Simulation summary

When the conversion of adsorbed HCOOH to adsorbed CHOH plus adsorbed oxygen on Ir(211) covered beforehand by 1.6 hfac per nm² (1.82 nm² cell, hfac: hexafluoroacetylacetonate) is calculated with optB88-vdW//rev-vdW-DF2 (remark: not checked against measurements), the reaction energy (each species adsorbed separately) is -0.05 eV.

When the reaction tmeda* → CH3N(CH3)CH2CH2* + N(CH3)2* on Al-terminated Ni2Al3(10-11) (tmeda: tetramethylethylenediamine) is calculated with RPBE//rev-vdW-DF2 (remark: not checked against measurements), the reaction energy (each species adsorbed separately) is -2.12 eV.

We ran r2SCAN+rVV10//rev-vdW-DF2 on the reaction H2* + Cl* → HCl* + H* on Si-terminated C54-TiSi2(111) precovered with 10.3 Cl per nm² (1.36 nm² cell) (remark: not checked against measurements; the surface itself rearranges; the layer rearranges into a lower form than its reference; an adsorbed state may be short-lived; the layer has a lower arrangement that the search missed; may include a further rebuilding of the surface) and found that its reaction energy (each species adsorbed separately) is 0.24 eV.

When the reaction O-H* + O-Zr(NMe2)3* → (O)2Zr(NMe2)2* + HNMe2 (later ligand exchange; following O-H* + Zr(NMe2)4 → O-Zr(NMe2)3* + HNMe2; the grafted Zr is bonded to two O and one OH of the surface) on hydroxylated monoclinic HfO2(001), with 7.6 bridging OH per nm² (1.06 nm² cell) is calculated with HSE06-D3(BJ)//r2SCAN+rVV10 (remark: not checked against measurements), the reaction energy (to the separated products) is 0.45 eV, the reaction energy (to the adsorbed products, before desorption) is -0.76 eV and the desorption energy of the gaseous product is 1.21 eV.

When the etch step *Zn + *OH + HF(g) + HF(g) → *Zn-F + HF(g) + H2O(g) (HF turning OH into H2O, with a second HF as the proton's relay) on wurtzite ZnO(0001) surface bearing 5.6 bridging OH groups per nm² (1.08 nm² cell) is calculated with r2SCAN+rVV10 (remark: not checked against measurements; the polar slab has an unscreened field), the reaction energy (from the separated reactants to the separated products) is -0.43 eV and the reaction energy (from the separated reactants to the separated products, at the best site found) is -0.50 eV.

When the etch step (*Ge)SiBr3 + Br(g) → *Ge• + SiBr4(g) (Br• breaking the last Si-Ge back bond, from the Si side) on Ge(111), with one H on each top Ge atom (1.25 nm² cell) is calculated with RPBE//r2SCAN+rVV10 (remark: not checked against measurements; without the halogen atom's spin-orbit coupling), the reaction energy (from the separated reactants to the separated products, at the best site found) is -1.69 eV.

We ran RPBE//r2SCAN+rVV10 on the reaction OH* + H* → O* + H2(g) (elimination from an adsorbed fragment; the group's H leaves with the other site's H, and its O atom bonds to that site) at two neighbouring top atoms (Al-OH and Al-H) on otherwise H-terminated AlN(0001) (H on three top atoms in four, 1.00 nm² cell) (remark: not checked against measurements; the initial surface has a lower form; the surface rearranged as it relaxed) and found that its reaction energy (to the separated products) is -0.06 eV and its reaction energy (to the adsorbed products, before desorption) is 0.02 eV.

We ran rev-vdW-DF2 on CH3Cl* dissociation to CH3* + Cl* on the HfN(100) surface exposing both Hf and N (remark: not checked against measurements) and found that its reaction energy (each species adsorbed separately) is -2.78 eV.

We ran r2SCAN+rVV10//rev-vdW-DF2 on the dissociation of adsorbed HCOOH into COOH* and H* on Ru(0001) bearing 1.3 1,5-cyclooctadiene per nm² (1.59 nm² cell, cod: 1,5-cyclooctadiene) (remark: not checked against measurements) and found that its reaction energy (each species adsorbed separately) is -1.12 eV.

We ran rev-vdW-DF2 on the reaction MoH2* + H* → MoH* + H2* on Si-terminated Mo5Si3(110) (remark: this method puts whole depositions too far uphill) and found that its reaction energy (each species adsorbed separately) is 0.97 eV.

We ran RPBE//rev-vdW-DF2 on CH3C(CH2)(CH3)NH2(ads) → CH3C(CH)(CH3)NH2(ads) + H(ads) on the Co(0001) surface (remark: not checked against measurements) and found that its reaction energy (each species adsorbed separately) is -0.13 eV.

When the Ru(OH)* → Ru* + OH* step on aluminum/ruthenium-terminated RuAl(110) is calculated with RPBE//rev-vdW-DF2 (remark: this method puts whole depositions too far uphill), the reaction energy (each species adsorbed separately) is 0.36 eV.

We ran rev-vdW-DF2 on the reaction Rh(CO)* → Rh* + CO* on Si-terminated MnP-type RhSi(011) (axes b < a < c) precovered with 2.5 Cl per nm² (1.58 nm² cell) (remark: this method puts whole depositions too far uphill) and found that its reaction energy (each species adsorbed separately) is 0.73 eV.

When SiHCl3(ads) → SiHCl2(ads) + Cl(ads) over Cp-precovered (1.9 per nm²) Ni/Si-terminated NiSi(111) (1.54 nm² cell) is calculated with optB88-vdW//rev-vdW-DF2 (remark: not checked against measurements), the reaction energy (each species adsorbed separately) is -1.53 eV.

We ran optB88-vdW//rev-vdW-DF2 on adsorbed AlH(CH3)I → adsorbed Al(CH3)I + adsorbed H on θ-CuAl2(101) with Al/Cu termination (remark: this method puts whole depositions too far uphill) and found that its reaction energy (each species adsorbed separately) is -0.08 eV.

We ran RPBE//rev-vdW-DF2 on cyclo[C(CH3)(O)CHCHCHCH](ads) → MeCp(ads) + O(ads) on Rh(100) (remark: not checked against measurements) and found that its reaction energy (each species adsorbed separately) is -0.59 eV.